Simulation summary

Within LAK on r²SCAN geometries, an O atom (bonded to 1 In, 1 Ga and 2 Zn; 2.41 Å from the defect) at an O vacancy (charge +2; the missing O was bonded to 2 In and 2 Zn; nearest metals Zn at 1.6 Å, Zn at 1.9 Å, In at 2.5 Å, In at 2.6 Å and Ga at 3.0 Å) in amorphous InGaZnO$_{4}$ cooled from the melt at 270 K/ps (remark: such values missed their lab check; a learned potential made the glass; includes a lasting rearrangement of the glass) is found to have a C_Q (e²qQ/h) of ¹⁷O of -1.89 MHz.

Within r²SCAN, a native aluminum interstitial (Al$_{i}$) in Al$_{2}$Y (Fd$\bar{3}$m) (remark: this method missed its lab check on diffusion in compounds) is found to have a migration energy ΔE$_{m}$ of 0.27 eV and a diffusion activation energy Q, E$_{f}$ + E$_{m}$, stoichiometric composition at 300 °C of 4.13 eV.

Within r²SCAN+rVV10, BuNH2 adsorbed on bare Mo(110) (coverage 0.89 × 10¹⁴ cm⁻², molecular state) (remark: this method missed its lab check) is found to have an adsorbate binding energy E$_{b}$ (more negative = stronger binding) of -1.65 eV.

Brittle cleavage parallel to the (311) crystallographic plane of CoSi$_{2}$ (Fm$\bar{3}$m) (cubic fluorite, opposite faces terminated by Co and Si respectively, layer spacing 0.40 Å at the cleavage plane) was studied in r²SCAN (remark: may be of another magnetic state), where its dangling-bond density of the as-cut surface equals 47.0 per nm² and its elastic stiffness C′_33 (x′_3 along the plane normal) equals 300 GPa.

Within transition-state theory on ωB97M-V//r²SCAN+rVV10, trimethoxy(propyl)silane adsorbed on amorphous SiO$_{2}$ with 4.1 OH/nm² (1.45 nm² supercell, gas pressure 10 Pa) (remark: not checked against measurements; one patch of a glass that a learned potential made; the slab has a lower form) is found to have a log10 of the equilibrium fractional coverage of the molecular (non-dissociated) precursor state at 250 °C, ignoring its reactions of -3.2.

Within GGA-PBEsol, the band of the antisymmetric stretch of H bonded to two Si (one mode per cell) at the reacting site after the step SiH2Cl* → SiH* + HCl(g) (at two bonded surface atoms (Si-SiH2Cl and Si-H)) on otherwise H-covered Si(110) (1.3 nm² cell) (remark: the product may have lower forms) is found to have a harmonic vibrational frequency of 1555 1/cm.

Within HSE06-D3(BJ)//r²SCAN+rVV10, the etch step *Mg + *OH + HCl(g) → *Mg-Cl + H2O(g) (HCl turning OH into H2O) on hydroxylated MgO(111), with 13.1 bridging OH per nm² (0.91 nm² slab model) (remark: not checked against measurements; a barrierless path may exist; a higher saddle may lie on the way; the saddle covers only a later part of the step; the saddle may be that of another motion) is found to have a forward barrier from the starting geometry of the path of 0.85 eV, a transition state energy E$_{TS}$ referenced to the free reactants of -0.34 eV and an overall barrier height (greatest energy of any state above any preceding one, desorption steps included) of 0.85 eV.

loss of one H atom from adsorbed CH$_{3}$O to the surface, forming HCHO* and H*, on Si-terminated WSi$_{2}$(112) in the tetragonal phase was studied in harmonic transition-state theory on rev-vdW-DF2 (remark: this method missed its lab check on barriers), where its log10(k$_{1}$/s⁻¹), forward step, T = 200 °C equals -4.5, its log10(k$_{1}$/s⁻¹), forward step, T = 300 °C equals -1.5, its log10(k$_{1}$/s⁻¹), forward step, T = 400 °C equals 0.6 and its base-10 logarithm of the per-site reverse rate constant in s⁻¹ at 300 °C and unit coverages equals 1.3.

Ca5Ag3 (I4/mcm) (r2SCAN structure) was studied in LAK + Boltzmann transport with a constant mean free path (remark: the same calculation in r2SCAN missed its lab check), where its low-field ordinary Hall constant at 295 K for a field applied along the a direction (positive if hole-like) equals -7.20 ×10⁻¹⁰ m³/C, its normal Hall coefficient at 295 K in a weak magnetic field parallel to c (negative for n-type conduction) equals 0.911 ×10⁻¹⁰ m³/C and its ordinary R$_{H}$ at 295 K (low-field limit, directional average, negative if electron-like) equals -4.50 ×10⁻¹⁰ m³/C.

Al substituting for Sc at the coincidence interface of Al3Sc(111) with two sheets of graphene (one antisite atom per 0.87 nm², matched at 3:16 surface cells, rotated by 30°, graphene strained by 1.8% and 1.8%) was studied in r²SCAN+rVV10 (remark: not checked against measurements; an idealized interface, with no sites tried inside the graphene), where its free-surface segregation energy of an antisite atom in Al$_{3}$Sc, segregated to the Al$_{3}$Sc fracture surface (negative if bound) equals -0.93 eV.

Within r²SCAN, a Ga atom (neighbours O at 1.88, 1.89, 1.89, 1.93 and 2.06 Å; nearest metal Ga at 2.97 Å; 4.84 Å from the defect) at an O vacancy (charge +1; the missing O was bonded to 3 Ga; nearest metals Ga at 1.8 Å, Ga at 2.2 Å, Ga at 2.4 Å, Ga at 3.4 Å and Ga at 3.5 Å) in amorphous In-Ga-O with In:Ga = 1:5 (remark: not checked against measurements; a learned potential made the glass; this method's Ga and In couplings were 30 to 70% too small in two measured radicals; the isotropic part lacks core polarization; this form is never the stable one in HSE06) is found to have an isotropic hyperfine parameter for ⁶⁹Ga of 18.5 MHz, a ⁶⁹Ga hyperfine tensor principal component with the smallest absolute value of 16.7 MHz, a principal ⁶⁹Ga hyperfine coupling constant of intermediate magnitude of 17.3 MHz and a ⁶⁹Ga hyperfine principal value (largest in magnitude) of 21.5 MHz.

Within RPBE on r²SCAN+rVV10 geometries, one Cr atom on free-standing pristine graphene (remark: the same calculation in r2SCAN+rVV10 missed its lab check) is found to have an E$_{sheet}$ + E$_{free}$ atom − E$_{sheet}$+atom at the most stable site of -0.05 eV and a saddle-point energy for passing through, measured from the free-atom limit of 7.12 eV.